Calculated properties

- reaction Rh(MeCp)(chd)* → Rh(chd)* + (MeCp)* on Rh(111) precovered with 5.7 NH per nm², 1.57 nm² cell, chd: 1,3-cyclohexadiene: optB88-vdW//rev-vdW-DF2 (remark: the same calculation in rev-vdW-DF2 missed its lab check on clean surfaces' barriers; the barrier may be far too high, as the path may not begin at the reactant's lowest pose; DFT didn't follow the whole path) forward activation barrier from the adsorbed reactant 1.42 eV, energy of the activated complex relative to the reactant in the gas phase 0.38 eV
- elementary step HCOOH* → COOH* + H* on F-covered Ru(0001) with 11.8 preadsorbed F atoms per nm², cell cross-section 1.02 nm^2: r2SCAN+rVV10//rev-vdW-DF2 (remark: the same calculation in rev-vdW-DF2 missed its lab check on clean surfaces' barriers) forward activation barrier from the adsorbed reactant 1.47 eV, activation energy of the reverse reaction from the separately adsorbed products 0.29 eV, ΔEa,app (covered − clean), with gas-phase reference states 0.96 eV
- dissociation of adsorbed (CH3)2NNH2 to adsorbed CH3N(CH2)NH2 and H on Ir(111) with 3.1 preadsorbed acetylacetonate ligands per nm², 1.61 nm² cell, acac: acetylacetonate: rev-vdW-DF2 (remark: this method missed its lab check on clean surfaces' barriers; the layer has a lower arrangement that the search missed; the layer rearranges into a higher form than its reference, and a lower one may exist; the search may have missed a lower arrangement of the layer) forward activation barrier from the adsorbed reactant 0.99 eV, energy of the activated complex relative to the reactant in the gas phase 0.56 eV
- the reaction MoCl4* → MoCl3* + Cl* on Mo(110) precovered with 10.7 CO per nm², 1.12 nm² cell: r2SCAN+rVV10//rev-vdW-DF2 (remark: the same calculation in rev-vdW-DF2 missed its lab check on clean surfaces' barriers; it may split as it lands; a ligand has nearly left the adsorbed molecule; the saddle has no imaginary mode on a rigid slab; the top lies below the separated reactants or products) forward activation barrier from the adsorbed reactant -0.35 eV
- CH3CH2I(ads) → CH3CHI(ads) + H(ads) on the Ni(111) surface: RPBE//rev-vdW-DF2 (remark: the path may rise further; only an estimate, as no saddle converged; a reactant or product has no intact minimum; further bonds break past the saddle) forward activation barrier from the adsorbed reactant 0.51 eV, energy of the activated complex relative to the reactant in the gas phase 0.36 eV
- SiClF2* → SiClF* + F* on Co/Si-terminated CoSi2(110): RPBE//rev-vdW-DF2 forward activation barrier from the adsorbed reactant 0.50 eV
- the reaction NO* → N* + O* on Pt(111): rev-vdW-DF2 (remark: this method missed its lab check) forward activation barrier from the adsorbed reactant 2.10 eV
- reaction Ni(iPr-amd)* → Ni* + iPr-amd* on Al-terminated Ni2Al3(10-11), iPr-amd: N,N'-diisopropylacetamidinate: rev-vdW-DF2 (remark: this method missed its lab check) forward activation barrier from the adsorbed reactant 1.05 eV
- reaction HfHCp(NH)* → HfH(Cp)* + NH* on Hf/N-terminated HfN(100): r2SCAN+rVV10//rev-vdW-DF2 (remark: the same calculation in rev-vdW-DF2 missed its lab check) forward activation barrier from the adsorbed reactant 2.34 eV
- the reaction CH3NH* → CH3N* + H* on Sc/Si-terminated ScSi(010) (axes c < a < b): optB88-vdW//rev-vdW-DF2 (remark: the same calculation in rev-vdW-DF2 missed its lab check) forward activation barrier from the adsorbed reactant 1.61 eV
- AlH(CH3)2* → AlH(CH3)* + CH3* on θ-CuAl2(001) (Al-terminated) with 2.2 dmap/nm² preadsorbed, 1.83 nm² cell, dmap: 1-dimethylamino-2-propoxide: optB88-vdW//rev-vdW-DF2 (remark: the same calculation in rev-vdW-DF2 missed its lab check on clean surfaces' barriers; the layer rearranges into a higher form than its reference, and a lower one may exist; the surface itself rearranges) forward activation barrier from the adsorbed reactant 0.91 eV
- reaction CH2OH* → CHOH* + H* on Al-terminated D023-ZrAl3(110): RPBE//rev-vdW-DF2 forward activation barrier from the adsorbed reactant 1.64 eV
- CHCHCCHCHCC* dissociation to CHCHCCHCH* + C2* on NiAl(100)-Al: optB88-vdW//rev-vdW-DF2 (remark: the same calculation in rev-vdW-DF2 missed its lab check) forward activation barrier from the adsorbed reactant 1.04 eV
- dissociation of MoBr4* into MoBr3* and Br* on the Si-terminated (112) surface of tetragonal MoSi2 precovered with 6.5 Br atoms/nm², cell cross-section 1.24 nm^2: RPBE//rev-vdW-DF2 (remark: the surface itself rearranges; the layer has a lower arrangement that the search missed; the saddle has no imaginary mode on a rigid slab; the layer rearranges into a higher form than its reference, and a lower one may exist; getting through the layer probably has a higher barrier; the reactant is unbound in this method, so this means little) forward activation barrier from the adsorbed reactant 4.06 eV
- reaction SiHCl3* → SiHCl2* + Cl* on Si-terminated IrSi(011) (axes b < a < c) precovered with 7.6 Cl per nm², cell cross-section 1.57 nm^2: optB88-vdW//rev-vdW-DF2 (remark: the same calculation in rev-vdW-DF2 missed its lab check on clean surfaces' barriers; the layer rearranges into a higher form than its reference, and a lower one may exist) forward activation barrier from the adsorbed reactant 1.95 eV, energy of the activated complex relative to the reactant in the gas phase 1.49 eV
- reaction Al(CH3)2Cl* → Al(CH3)2* + Cl* on Al-terminated RuAl(100) precovered with 2.5 Me-amd per nm², 1.61 nm² cell, Me-amd: N,N'-dimethylacetamidinate: rev-vdW-DF2 (remark: this method missed its lab check on clean surfaces' barriers; the saddle has no imaginary mode on a rigid slab; the layer rearranges into a higher form than its reference, and a lower one may exist) forward activation barrier from the adsorbed reactant 0.35 eV
- SiIOC(CH3)(CHC(CH3)(O))(a) → SiOC(CH3)(CHC(CH3)(O))(a) + I(a) over NiSi(010) (Ni/Si-terminated, axes b < a < c): rev-vdW-DF2 (remark: this method missed its lab check; the saddle has no imaginary mode on a rigid slab) forward activation barrier from the adsorbed reactant 0.75 eV
- decomposition of adsorbed BN(C(CH3)(NCH3))(CH3) to adsorbed Me-amd and an adsorbed boron atom on Co(0001), Me-amd: N,N'-dimethylacetamidinate: r2SCAN+rVV10//rev-vdW-DF2 (remark: the same calculation in rev-vdW-DF2 missed its lab check) forward activation barrier from the adsorbed reactant 1.78 eV